DFT results

Ti2Rh2CoCuAl2 (space group P-4m2), Pb substituting for Al, 1 in 8 / GGA-PBEsol / D(E) averaged from about 0.4 eV below to about 0.4 eV above E_F 0.632 states/eV per atom / spin polarisation near the Fermi level 12.06 % / total spin magnetic moment of the cell 5.096 Bohr magnetons / largest atomic spin magnetic moment 1.095 Bohr magnetons
Cu2SrSiS4 (space group I-42m), (100) slab, 15.3 Å film / GGA-PBEsol / electron affinity χ 3.38 eV
SnNiRhLaAs (space group P4/nmm), (101) slab, 11.9 Å film / optB86b-vdW (remark: doubtful: it includes the strain energy of another functional's geometry) / surface formation energy 1.22 J/m^2
SnTi4PN2 (space group P-6m2), point defect Nb(Ti) (site 2 of 2), 1 in 16 / vdW-DF3-opt1 / substitution energy 1.05 eV
In4P3Sb, (11-20)-cut slab, about 11 Å thick ({110} on the underlying cubic axes), with Bi for the outermost Sb / r²SCAN / electron affinity χ 3.84 eV
Pt9NbZr2 (space group P4/mmm), neutral point defect Nb(Pt) (site 2 of 4), 24-atom cell, from the pure elements / HSE (remark: doubtful: it includes the strain energy of another functional's geometry) / formation energy E_f 1.51 eV
ZrCu2S3, neutral point defect Cu(S) (next to 3 Cu and 1 Zr) in a sheet, 36-atom cell / GGA-PBEsol / total spin magnetic moment of the cell 0.998 Bohr magnetons / largest atomic spin magnetic moment 0.155 Bohr magnetons
NbTaZr2Te8 (space group P-3m1), neutral point defect Nb(Zr), 36-atom cell, from the pure elements / HSE06+D3(BJ) (remark: doubtful: it includes the strain energy of another functional's geometry) / formation energy E_f 1.99 eV
Sn5In4 (space group C2/m) / GGA-PBEsol / V/N 26.1 A^3/atom
IrNa2O4 (space group C2/m), (001) slab, 10.4 Å film / GGA-PBEsol / magnetic moment 0.14 μ_B/atom
MgBeSn2P4 (space group I-4), In substituting for Mg, 1 in 4 / r²SCAN (remark: doubtful) / substitution energy 1.44 eV
VZnMgO4 (space group Imma) / BEEF-vdW / D(E) averaged from about 0.4 eV below to about 0.4 eV above E_F 0.324 states/eV per atom / spin polarisation near the Fermi level 99.78 % / largest atomic spin magnetic moment 0.969 Bohr magnetons
IrCa2Sr (space group Cmcm), (001) slab, 9.2 Å film / r²SCAN / surface formation energy 0.49 J/m^2
MoBaO3 (space group P6_3/mmc), point defect Bi(Mo), 1 in 8 / HSE / D(E) averaged from about 0.4 eV below to about 0.4 eV above E_F 0.270 states/eV per atom
Ti6Ga2Se (space group Fm-3m) / MACE-MPA-0+D3(BJ) (machine-learned potential) / V/N 17.2 A^3/atom
WRh2Cu, (100) film, about 8 Å thick ({110} on the underlying tetragonal axes), with Co for the outermost Cu / PBEsol+DMFT / calculated E_gap 0.00 eV
SnRh2 (space group Pnma), (110) slab, 10.0 Å film / GGA-PBEsol / workfunction 4.56 eV
MnFeAl4 (space group P4/mmm), (101) surface, 5.6 Å film / GGA-PBEsol (remark: doubtful) / D(E) averaged from about 0.2 eV below to about 0.2 eV above E_F 0.759 states/eV per atom / spin polarisation near the Fermi level 10.05 % / largest atomic spin magnetic moment 2.836 Bohr magnetons
Ru2Mo2CN (space group Pm), neutral point defect Vac(Ru) (next to 1 C and 2 N), 36-atom cell / GGA-PBEsol (remark: doubtful: it relaxed to a cell whose proportions differ from the given one's by over 8%) / D(E) averaged from about 0.4 eV below to about 0.4 eV above E_F 0.626 states/eV per atom
Ge6SiC (space group R3m) / r²SCAN / unit-cell edge length a 3.821 Å / c lattice constant 37.41 Å
Al2AgTi (space group I-4m2), neutral point defect Vac(Ti), 36-atom cell / r²SCAN+D3(BJ)-ATM / D(E) averaged from about 0.4 eV below to about 0.4 eV above E_F 0.725 states/eV per atom
BiSn2Ag (space group P2_1/m), (001) slab, 11.1 Å film / GGA-PBEsol / D(E) averaged from about 0.2 eV below to about 0.2 eV above E_F 0.430 states/eV per atom
Pt3SeS5 (space group Cm), 2D slab, 2 layers / HSE06+D3 / calculated direct gap E_g,dir 1.786 eV / hole eff. mass (directional harmonic avg.) 0.829 m_e
Ni2CuAl5 (space group R3m), neutral Al vacancy (site 2 of 5), 32-atom cell / r²SCAN / D(E) averaged from about 0.4 eV below to about 0.4 eV above E_F 0.465 states/eV per atom